Calculated properties

B2 WMo (space group Pm-3m), at 6 GPa / GGA-PBE (remark: doubtful: it includes the strain energy of another functional's geometry) / H − H(CuPt-type) -418.6 meV per atom
RuTa$_4$S$_8$ (space group No. 164), (0001) plane strained biaxially by +3% / r²SCAN / density of states within about 0.4 eV of the Fermi energy 0.439 states/eV per atom
WSeTe (space group P-6m2), -1.5% biaxial strain in the (0001) plane / MACE-MPA-0+D3(BJ) (machine-learned potential) / E(ε) − E(0) 5.151 meV per atom / average in-plane stress (tensile positive) -2.446 GPa
Sn$_3$Mn$_5$Li$_4$O$_{16}$ (space group No. 8) / PBE+U / mean atomic volume 11 Å³ per atom